aqueous equilibrium [Ce(C3H3O4)(H2O)7]²⁺ + H2O ⇌ [Ce(C3H2O4)(H2O)8]⁺ + H⁺, ligand, in any protonation state: malonate | ωB97M-V/C-PCM//B3LYP-D4 with no outer waters and a literature proton hydration energy (remark: the same calculation in ωB97M-V/SMD missed its lab check) | pKa value at 25 °C: -0.7